Ta/1H-WS$_{2}$ free-standing monolayer with a four-S vacancy cluster made of two adjacent empty columns (one Ta atom) / HSE06+rVV10 on r2SCAN+rVV10 geometries (remark: not checked against measurements; leaving the opening costs more) / out-of-plane migration barrier through the layer from the landing site: 2.65 eV